DFT results

crystal, space group, system, theory, calculated electronic band gap [eV]
Mg2ZnO3, P3m1, -, vdW-DF2, 2.0
cesium potassium gold chloride (CsK3AuCl3), "Pm-3m, no. 221", -, HSE06, 4.5
intermetallic CuPd2In3, "P-3m1, no. 164", -, HSE06, 0.0
LuY2La3Sb3As3, "Cm, no. 8", -, HSE06, 0.0
B2 ScMg, "Pm-3m, no. 221", -, HSE06, 0.0
GeSi2, "P-3m1, no. 164", "+1% (0001) biaxial strain, out-of-plane dimension fixed", r2SCANh, 1.2
CuSe, Pmmn, on the lattice of CuTe, HSE06+D3(BJ), 0.0
BaPdO3, P63/mmc, -, HSE06, 3.2